compound & space group & method & magnetic moment per atom [μB/atom] \\
\hline
RhFe$_5$ & P4/mmm & r²SCAN & 2.5 \\